crystal; case; theory; remark; result
antiparallel bilayer of WSi2N4 on MoSi2N4 in AbBcBbA CbBaBbC stacking; atomic planes listed from the bottom, A/B/C for anions, layers strained to share one in-plane unit cell; r2SCAN+rVV10; not checked against measurements; "energy relative to AbBcBbA BaAcAaB stacking 39.96 meV per unit cell; distance from the top atomic plane of the lower layer to the bottom atomic plane of the upper layer 3.122 Å; electrostatic potential difference (vacuum above minus vacuum below) 0.9 mV; wavenumber of the rigid-layer shear mode 9.1 cm⁻¹; layer-breathing phonon frequency with the layers treated as rigid 28.8 cm⁻¹; transferred electron density Δn (bottom layer → top layer) -0.03 ×10¹² cm⁻²"
antiparallel bilayer of WSi2N4 midway between AbBcBbA BaAcAaB and AbBcBbA CbBaBbC stacking; site letters run upward through the stack, cations lowercase and anions uppercase; DFT-LDA; not checked against measurements; "energy relative to AbBcBbA BaAcAaB stacking 32.62 meV per unit cell; distance from the top atomic plane of the lower layer to the bottom atomic plane of the upper layer 3.117 Å"